We ran r²SCAN on monoclinic C2 Nb2 Ti1 in C2/c and found that its average volume per atom is 12.9 Å3/atom.
When orthorhombic Ir1 Tm3 in Pnma is calculated with r²SCAN, the average volume per atom is 25.2 Å3/atom.
When rhombohedral Cu5 Li7 Mn12 O32 in R3 is calculated with r²SCAN+U, the average volume per atom is 9.7 Å3/atom.
When cubic InO (indium monoxide) in Pm-3m is calculated with r²SCAN, the average volume per atom is 13.8 Å3/atom.
We ran r²SCAN on tetragonal Hf1 Pd6 Sc1 in P4/mmm and found that its average volume per atom is 15.7 Å3/atom.
We ran HSE on tetragonal Cd1 Mg1 O4 Zn2 in I-42m and found that its average volume per atom is 12.9 Å3/atom.
When rhombohedral As1 In1 Te1 Zn1 in R3m is calculated with r²SCANh, the average volume per atom is 28.4 Å3/atom.
We ran r²SCAN on Hf4ZrC4 in P-1 and found that its average volume per atom is 14.0 Å3/atom.
When tetragonal Ba4 Bi5 Sn2 in I4/mmm is calculated with r²SCAN, the average volume per atom is 40.5 Å3/atom.
We ran HSE on rhombohedral Ca1 O8 P2 Sr2 in R-3m and found that its average volume per atom is 12.5 Å3/atom.
When orthorhombic CdGeN2 (cadmium germanium nitride) in Pna2_1 is calculated with r²SCAN+rVV10, the average volume per atom is 13.0 Å3/atom.
We ran r²SCAN+U+rVV10 on CoSb(PO4)2 in P-1 and found that its average volume per atom is 12.1 Å3/atom.
We ran r²SCAN+rVV10 on tetragonal Co1 K5 O2 Se1 in P4/mmm and found that its average volume per atom is 26.7 Å3/atom.
We ran HSE on cubic C5 N4 in I-43m and found that its average volume per atom is 18.2 Å3/atom.
When orthorhombic Cs1 Sc1 Te3 Zn1 in Cmcm is calculated with r²SCAN+rVV10, the average volume per atom is 33.4 Å3/atom.
When YCu6In6 in Immm is calculated with r²SCAN, the average volume per atom is 17.4 Å3/atom.